First-principles data

crystal  space group  case  method  remark  result
charge-compensated Al/Si co-doped polar orthorhombic Hf0.5Zr0.5O2 (Pca2_1) with Al on 12.5% and Si on 6.25% of cation sites and vacancies on 3.12% of O sites  -  zero external stress, one Hf13Zr13Al4Si2O62 SQS supercell, one domain, index 1 for the long axis and 3 for the polar axis, pointing along P relative to fluorite  DFT-PBEsol  not checked against measurements; functionals disagree widely  piezoelectric constant d33,f of a clamped film (along c) -6.44 pm/V
splitting of the silicon–oxygen bond in Si(OH)2F-OH by the joint action of HF and the H3O⁺ cation in water  -  3 additional explicit water molecules, 1 M preassociated etchant, associative pathway  PBE0-D3(BJ)/SMD//B3LYP-D4  this method missed its lab check; the change with temperature is unreliable  log10 of the Eyring rate per bond in s⁻¹ (80 °C, 1 mol/L of preassociated etchant) 4.0
bond scission of adsorbed CHC(CF3)O that gives CC(CF3)O* and H* on iridium (111)  -  -  RPBE//rev-vdW-DF2  not checked against measurements  reaction energy (each species adsorbed separately) 0.34 eV
antipolar orthorhombic (Pbca) Hf0.5Zr0.5O2 doped with 6.25 cat.% Sc, charge-compensated by oxygen vacancies on 1.56% of the O sites  -  εxx = εyy = -3% referred to the polar phase's (111) plane, this phase's own lowest-energy orientation, one SQS realization, Hf15Zr15Sc2O63  r²SCAN+rVV10  not checked against measurements  energy relative to the polar Pca21 film -19.9 meV per formula unit
otherwise adsorbate-free Si(001)-(2×1) slab containing rebonded SB steps  -  reaction CH3* + H* → CH4(g) (recombinative desorption) at the two atoms of the upper terrace's last dimer (Si-CH3 and Ge-H), in-plane supercell area 4.73 nm²  r²SCAN+rVV10  not checked against measurements; a structure isn't fully relaxed; the steps were kept buckled, though a level form with spins is lower in some methods  reaction energy (to the adsorbed products, before desorption) 1.36 eV
gas-phase dissociation BH(NMe2)2⁺ → BH(NMe2) + NMe2⁺  -  -  ωB97M-V//ωB97X-D3(BJ)  not checked against measurements; a ground state's spin is unsure; the ion is taken intact, though it has a lower isomer  dissociation energy at 0 K 5.96 eV
bond scission of adsorbed CH2N that gives HCN* and H* on rhodium (111)  -  -  RPBE//rev-vdW-DF2  not checked against measurements  reaction energy (each species adsorbed separately) 0.16 eV
Os  P63/mmc  unsupported Ø 1.53 nm nanowire with [2-1-10] axial orientation, made, 36 atoms per unit cell  RPBE on rescaled r²SCAN geometries  not checked against measurements  excess energy over the bulk crystal (0 K) 0.763 eV/atom; excess energy per nominal surface area (0 K) 3.28 J/m²
amorphous WO3 with 4.1 OH per nm² (a model of tungsten's native oxide)  -  bis(ethylcyclopentadienyl)ruthenium adsorbed on a full inhibitor layer of bis(dimethylamino)dimethylsilane (bound by SiMe2(NMe2)2 + 2 H* → SiC4H13N* + C2H7N; 2.0 per nm²), 1.46 nm² cell  r²SCAN+rVV10  one patch of a glass that a learned potential made  shortest distance from the molecule's C to an inhibitor's H 2.62 Å; height of the precursor's Ru above the undisturbed layer's top heavy atom 2.0 Å; net Bader charge of the adsorbed molecule 0.02 e
Co(0001) (clean)  -  band of the up-and-down vibration of H bonded to three Co (one mode per cell) at the reacting site after the step EtSH → SEt* + H* (EtSH dissociates at a bond to H), 0.8 nm² per periodic cell  rev-vdW-DF2  not checked against measurements; the product may have lower forms  infrared intensity (per cell, field normal to the surface) 0.0 km/mol
OH⁻ formation from Sc(OH)3 by gas-phase DEA with loss of neutral Sc(OH)2  -  -  CCSD(T)//ωB97X-D3(BJ)  not checked against measurements  thermochemical threshold energy at 0 K 3.78 eV
InGaZnO4 with an amorphous structure  -  O atom (bonded to 3 In and 1 Ga; 3.35 Å from the defect) at interstitial H (charge -1; as a hydroxyl; nearest metals Ga at 2.5 Å, In at 2.7 Å, In at 2.9 Å, In at 2.9 Å and Zn at 3.0 Å)  HSE06 on r²SCAN geometries  such values missed their lab check; a learned potential made the glass; it may ionize in a larger cell; metals trap two of the electrons, and in HSE06 such forms are almost never as stable as charge +1; includes a lasting rearrangement of the glass  quadrupole coupling C_Q of ¹⁷O 2.22 MHz